Calculated properties

Li2MgPb (space group P63/mmc), point defect Li_Pb^0, 24-atom simulation cell
functional: r2SCAN
average outward displacement of the defect's nearest neighbors: 0.015 Å
maximum host-atom displacement Δr_max: 0.090 Å

Ti2Pt2GeSi (space group R3m), point defect Ti_Pt^0 (next to 1 Ge, 3 Si and 4 Ti), 24-atom simulation cell
functional: PBEsol
average outward displacement of the defect's nearest neighbors: 0.008 Å
maximum host-atom displacement Δr_max: 0.029 Å

InGa2Al2As5 (space group Cm), point defect Va_As^0 (next to 1 Al and 3 In), 30-atom simulation cell
functional: PBEsol
average outward displacement of the defect's nearest neighbors: -0.377 Å
maximum host-atom displacement Δr_max: 0.599 Å

LuSH (space group P4/nmm), neutral S vacancy, 24-atom cell
functional: r2SCAN
average outward displacement of the defect's nearest neighbors: -0.005 Å
maximum host-atom displacement Δr_max: 0.059 Å

MoVSTe3 (space group P3m1), point defect Va_Te^0 (site 2 of 3), 24-atom simulation cell
functional: PBE+D3(BJ)
average outward displacement of the defect's nearest neighbors: 0.247 Å
maximum host-atom displacement Δr_max: 1.778 Å

Li2In2SeS3 (space group C2), neutral Se-on-S antisite (site 2 of 2), 48-atom cell
functional: r2SCAN
average outward displacement of the defect's nearest neighbors: 0.091 Å
maximum host-atom displacement Δr_max: 0.137 Å

CuSnO2 (space group Pm), point defect Va_Sn^0 (site 2 of 3), 24-atom simulation cell
functional: LDA
average outward displacement of the defect's nearest neighbors: 0.237 Å
maximum host-atom displacement Δr_max: 1.276 Å

MoGeSi (space group I4mm), point defect Si_Mo^0, 27-atom simulation cell
functional: PBEsol
average outward displacement of the defect's nearest neighbors: 0.042 Å
maximum host-atom displacement Δr_max: 0.059 Å

CdGa2GeN4 (space group I-4), point defect Ge_Cd^0, 32-atom simulation cell
functional: PBEsol
average outward displacement of the defect's nearest neighbors: -0.056 Å
maximum host-atom displacement Δr_max: 0.056 Å

InGaZnO4 (indium gallium zinc oxide) (space group R3m), point defect Va_In^0, 28-atom simulation cell
functional: PBEsol
average outward displacement of the defect's nearest neighbors: 0.204 Å
maximum host-atom displacement Δr_max: 0.276 Å

LiSbTe2 (space group P-3m1), point defect Sb_Te^0, 36-atom simulation cell
functional: PBEsol
average outward displacement of the defect's nearest neighbors: -0.040 Å
maximum host-atom displacement Δr_max: 0.129 Å

InGa2AlO6 (space group Cm), neutral O vacancy (next to 2 Ga and 1 In), 30-atom cell
functional: PBEsol
average outward displacement of the defect's nearest neighbors: -0.097 Å
maximum host-atom displacement Δr_max: 0.527 Å